First-principles data

Calculations on AlN in the flat-layer P6_3/mmc-type hexagonal structure (planarity imposed), cation sites 6.25% occupied by Hf and 2.08% vacant for charge neutrality (epitaxial constraint: wurtzite-phase (0001), biaxial strain -3%, single quasirandom configuration, Al<sub>44</sub>Hf<sub>3</sub>N<sub>48</sub>) with r2SCAN+rVV10 yield an effective coordination number of Al of 3.2, a mean bond length of Al of 1.765 Å, an effective coordination number of Hf of 4.1, a mean bond length of Hf of 1.975 Å, an effective coordination number of N of 3.1 and a mean bond length of N of 1.772 Å.
With r2SCAN molecular dynamics, we obtain for one impact of a neutral 25 eV Kr atom on MoS<sub>2</sub> (monolayer) (normally incident, aimed 1.44 Å from one top-layer S atom and 1.89 Å from another, substrate temperature 0 K, depths relative to the highest substrate atom, negative above it) (remark: one trajectory, not a mean) a kinetic energy of the slab (at 95 fs) of 4.78 eV, a kinetic energy of the slab (at 167.2 fs) of 6.27 eV, a kinetic energy of the slab (at 186 fs) of 6.19 eV, a kinetic energy of the slab (at 201.9 fs) of 7.97 eV, a kinetic energy of the slab (at 231.7 fs) of 9.08 eV and a kinetic energy of the slab (at 272.4 fs) of 8.17 eV.
With PBEsol on HSE06 geometries, we obtain for an O vacancy (charge 0; 2.8 Å into the amorphous ZrO2 from the interface; nearest its centre are O at 1.5 Å, O at 1.6 Å and Zr at 1.6 Å) in a stack of amorphous SiO<sub>2</sub> capped with amorphous ZrO<sub>2</sub> (remark: atoms' shifts narrowly missed their lab check; one small model of the interface; includes a wider rearrangement of the stack; atoms move off their sites) an initial-state O 1s binding-energy shift caused by the defect (one atom 1.5 Å from the defect's centre) of -0.29 eV, an initial-state O 1s binding-energy shift caused by the defect (one atom 1.6 Å from the defect's centre) of 0.10 eV, an initial-state Zr 3d binding-energy shift caused by the defect (one atom 1.6 Å from the defect's centre) of -0.27 eV, an initial-state Zr 3d binding-energy shift caused by the defect (one atom 2.3 Å from the defect's centre) of -0.40 eV, an initial-state O 1s binding-energy shift caused by the defect (one atom 2.3 Å from the defect's centre) of 0.23 eV and an initial-state O 1s binding-energy shift caused by the defect (one atom 2.5 Å from the defect's centre) of 0.09 eV.
Calculations on a Zn atom (neighbours O at 1.97, 2.07, 2.08 and 2.22 Å; H at 1.65 Å; nearest metal Zn at 2.97 Å; 1.65 Å from the defect) at interstitial H (charge -1; as H on metal; nearest metals Zn at 1.7 Å, Zn at 1.8 Å, Ga at 3.0 Å, Ga at 3.1 Å and Ga at 3.1 Å) in amorphous Ga-Zn oxide (Ga:Zn = 1:1) with LAK ΔSCF on r2SCAN geometries (remark: not checked against measurements; a learned potential made the glass; usually not the lowest form at this charge; without the cell's charged background, about 0.2 eV higher per unit of positive charge) yield a core-level Zn 2p binding-energy shift (relative to its element's mean in the defect-free film) of -0.57 eV.
Calculations on the Ni<sub>Ga</sub> defect in 3C-GaP (spin-polarized, total moment 3 μB at charge state 0 and 2 μB at charge state -1) with HSE06 hybrid DFT (remark: such values missed their lab check) yield a relaxation energy (charge 0, from the geometry of charge -1) of 0.17 eV, a Huang Rhys factor (charge 0, from the geometry of charge -1) of 8.1, an effective phonon energy (charge 0, along the 0/-1 configuration coordinate) of 19 meV, a relaxation energy (charge -1, from the geometry of charge 0) of 0.18 eV, a Huang Rhys factor (charge -1, from the geometry of charge 0) of 8.4 and an effective phonon energy (charge -1, along the 0/-1 configuration coordinate) of 20 meV.
With PBEsol ΔSCF on r2SCAN+rVV10 geometries, we obtain for a C atom (bonded to H, C and N; C-C 1.36 Å, C-N 1.38 Å) of intact adsorbed pyrrole on bare Ge(100) p(2×2) surface with tilted dimers (surface coverage 0.78 nm⁻²) (remark: less sure, as electrons probably drifted into a level that the hole pulls down) a core-level C 1s binding energy (from the vacuum level of the adsorbate-free surface, calibrated to one measured line) of 290.35 eV.
With r2SCAN meta-GGA, we obtain for B trapped at a vacancy of N in Ti2CN in I41/amd (B next to 6 Ti, one C atom moved from its own site to a site of N) a vibrational energy ħω of B in the fixed host (lowest of three modes) of 81 meV, a vibrational energy ħω of B in the fixed host (middle of three modes) of 83 meV and a vibrational energy ħω of B in the fixed host (highest of three modes) of 83 meV.
With optB88-vdW//rev-vdW-DF2, we obtain for the reaction SiF* → F* + Si* on Si-terminated NbSi2(10-12) precovered with 13.7 Si per nm² (slab cell with a surface area of 1.53 nm²) (remark: not checked against measurements; the surface itself rearranges; the layer has a lower arrangement that the search missed) a reaction energy (each species adsorbed separately) of -0.56 eV.
Calculations on vacancy-mediated Sn diffusion in hafnium nitride (HfN) in Fm-3m (replacing hafnium, with a hafnium-site vacancy as its partner) with r2SCAN meta-GGA yield a Bader charge of Sn (at the transition state) of 0.76 e, a magnetic moment of Sn (at the transition state) of 0 μB, a relaxation volume (at the transition state) of 13.1 Å³, a shortest Sn-N distance (at the transition state) of 2.18 Å and a shortest Sn-Hf distance (at the transition state) of 2.63 Å.
With ωB97M-V/SMD//B3LYP-D4, we obtain for H<sub>3</sub>O⁺-assisted hydrolysis of Si(CH<sub>3</sub>)(OH)<sub>2</sub>–CH<sub>3</sub> (a cluster mimicking low-k organosilica) at the Si–C bond in water (1 M etchant, +3 explicit H2O, dissociative route) (remark: this method missed its lab check; probably too high, as the hydronium must stay beside the bond) a Gibbs energy of the reactant complex relative to the separated reactants (25 °C) of 29.6 kJ/mol, a Gibbs energy of the first transition state relative to the separated reactants (Si-C breaks and H transfer, 25 °C) of 161.9 kJ/mol, a Gibbs energy of the intermediate relative to the separated reactants (with the bond broken and nothing in its place, 25 °C) of 108.4 kJ/mol and a Gibbs energy of the product complex relative to the separated reactants (25 °C) of -52.4 kJ/mol.
Calculations on a surface O atom (bonded to H and Ta, and to Ti of the adsorbate; donating an H bond to O; 1.1 Å below the adsorbate-free surface's top heavy atom) beside the adsorbed product of the step O-Ti(OiPr)3* + H2O → O-Ti(OH)(OiPr)2* + iPrOH (earlier: Ti(OiPr)4 binds at O-H and loses OiPr as iPrOH) on Ta<sub>2</sub>O<sub>5</sub> (amorphous, 4.7 surface OH per nm²) (surface coverage 0.79 nm⁻²) with r2SCAN on r2SCAN+rVV10 geometries (remark: one small patch, and a learned potential made the glass; the surface is metastable, as it has a lower form; the product may have lower forms) yield a Bader charge of O (ground state) of -1.30 e and a Bader charge of O (with the core hole, counting its charge) of -0.83 e.
With HSE06 on r2SCAN geometries, we obtain for an O atom (bonded to 2 In and 1 Ga at 1.82 to 2.15 Å) in a-InGaO (In:Ga = 1:1) (undefected host, quenched structure no. 6) (remark: such values missed their lab check; a learned potential made the glass) a quadrupole coupling C_Q of ¹⁷O of 5.43 MHz.
Calculations on an ordered monolayer of the phosphonic acid C8H19O3P (R-PO(OH)2 → RPO3H* + ½ H2, R = octyl) on unmodified rhodium (111) (4.02 molecules/nm², 1 per cell) with rev-vdW-DF2 (remark: this kind of calculation missed its lab check; such tilts were far too large) yield a tilt of the tails from the surface normal of 48 degrees.
Calculations on an N dangling bond (backed by two Si) near the interface of Si3N4 on GaN(1-100) (3.1 Å into the amorphous Si3N4 from interface 1, total charge 0, reaction: N• + H2 → N-H + H) with r2SCAN+rVV10 (remark: one path at one site in one model; not checked against measurements) yield a forward barrier of 0.29 eV, a reverse barrier of 0.85 eV and a reaction energy (final less initial state) of -0.56 eV.
With HISS, we obtain for the Al<sub>Hf</sub> defect in hafnium zirconium oxide (HfZrO<sub>4</sub>) in Pc (spin-polarized, total moment 2 μB at charge state +1 and 1 μB at charge state 0) (remark: the same atoms are lower as another defect; such values missed their lab check) a vertical emission energy if radiative (electron capture at charge +1) of 4.09 eV.
With LAK on r2SCAN geometries, we obtain for a Ga atom (bonded to 4 O; 3.73 Å from the defect) at interstitial H (charge +1; as a hydroxyl; nearest metals Ga at 2.2 Å, Zn at 2.4 Å, Zn at 2.4 Å, Zn at 2.5 Å and In at 2.7 Å) in a-InGaZnO<sub>4</sub> (cooling rate 3 K/ps) (remark: such values missed their lab check; a learned potential made the glass) a quadrupole coupling C_Q of ⁷¹Ga of -10.9 MHz.
Calculations on a C atom (bonded to 2 H, C and Ga; C-C 1.53 Å, C-Ga 2.05 Å; one of 2 alike) of intact adsorbed GaEt3 on Co(0001) (clean surface) (surface coverage 1.19 nm⁻²) with r2SCAN ΔSCF on r2SCAN+rVV10 geometries (remark: not checked against measurements; at best metastable, as a reacted form is lower) yield a core-level C 1s binding-energy shift (relative to C bonded to 2 H, C and Ga in gaseous GaEt3, after adding the adsorbate-free surface's work function) of -1.34 eV, an initial-state part of the C 1s shift (relative to C bonded to 2 H, C and Ga in gaseous GaEt3, after adding the adsorbate-free surface's work function) of 1.40 eV and a final-state (screening) part of the C 1s shift (relative to C bonded to 2 H, C and Ga in gaseous GaEt3, after adding the adsorbate-free surface's work function) of -2.74 eV.
With r2SCAN ΔSCF on r2SCAN+rVV10 geometries, we obtain for a C atom (bonded to H, 2 C and Co; one of 5 alike) of intact adsorbed CoCp(CO)2 on clean (10-10)-oriented GaN surface (surface coverage 1.01 nm⁻²) (remark: not checked against measurements) a core-level C 1s binding-energy shift (relative to C bonded to H, 2 C and Co in gaseous CoCp(CO)2) of -0.77 eV, an initial-state part of the C 1s shift (relative to C bonded to H, 2 C and Co in gaseous CoCp(CO)2) of 0.65 eV and a final-state (screening) part of the C 1s shift (relative to C bonded to H, 2 C and Co in gaseous CoCp(CO)2) of -1.42 eV.
With RPBE on r2SCAN geometries, we obtain for a sodium substitutional on scandium in ScAl in Pm$\bar{3}$m (remark: not checked against measurements) a solution energy (against bulk Na and bulk Sc) of 1.47 eV.
Calculations on the transition state of the gas-phase protolysis Pt(MeCp)(CH3)Cl2 + HCl → Pt(MeCp)Cl3 + CH4 (singlet pathway, elementary step 1 of 2) with ωB97X-D3(BJ) yield a Pt-C distance (bond that the reaction breaks) of 2.31 Å, a Pt-C Mayer bond order (bond that the reaction breaks) of 0.49, a H-Cl distance (bond that the reaction breaks) of 2.03 Å, a H-Cl Mayer bond order (bond that the reaction breaks) of 0.26, a Pt-Cl distance (bond that the reaction forms) of 3.59 Å and a Pt-Cl Mayer bond order (bond that the reaction forms) of 0.08.
With r2SCAN+rVV10, we obtain for a shorted capacitor of polar (Pca21) Hf0.5Zr0.5O2 (111) between Pt(111) electrodes (6 cation planes thick, ordered alloy, fcc Pt strained to fit the film, abrupt single-domain model, polarization counted from cubic fluorite, with Y in place of all the outermost cations and 1/2 O removed for each outermost cation at its top interface, polarized toward the top interface) (remark: not checked against measurements; an electrode reconstructed) an out-of-plane electric field in the film (negative if it opposes the polarization) of 2.3 MV/cm.
With r2SCAN meta-GGA, we obtain for an O atom (bonded to 3 In and 1 Zn; 3.02 Å from the defect) at an O vacancy holding one H (charge +1; as H on metal; the missing O was bonded to 2 In and 1 Zn; nearest metals Zn at 1.9 Å, In at 2.2 Å, In at 2.6 Å, Zn at 2.7 Å and In at 3.3 Å) in amorphous In-Zn oxide (In:Zn = 5:1) (remark: not checked against measurements; a learned potential made the glass; includes a lasting rearrangement of the glass; without the cell's charged background, about 0.2 eV higher per unit of positive charge; with the core hole its sign may differ) an initial-state O 1s binding-energy shift (relative to its element's mean in the defect-free film) of -0.13 eV and an initial-state O 1s binding-energy shift (relative to the same atom without the defect) of 0.34 eV.
With r2SCAN+rVV10, we obtain for the band of the O-H stretch of OH bonded to Hf and Si (one mode per cell) at the reacting site after the step O-Hf(OMe)3* → O-HfH(OMe)2* + H2C=O (earlier: Hf(OMe)4 monomer binds at O-H and loses OMe as MeOH) on α-cristobalite SiO<sub>2</sub>(101) with a single-silanol density of 4.9 nm⁻² (1.6 nm² per periodic cell) (remark: such values missed their lab check in r2SCAN+rVV10; the product may have lower forms) a harmonic wavenumber of 3694 cm-1, an anharmonic wavenumber (Morse estimate) of 3503 cm-1 and a harmonic wavenumber with D in place of H of 2689 cm-1.
Calculations on a regular Si-Si bond with added OH near the interface of Si4O5N2 on Si(001) (distance from interface 1 into the Si: 1.0 Å) with r2SCAN meta-GGA (remark: one site in one model; a metastable level in HSE06; a lower structure may be missing; its rebonding leaves an atom further out short of a bond; the defect moves or rebonds away from this site; the same calculation in HSE06 missed its lab check) yield a transition level above valence band of Si (0/-1) of 0.02 eV.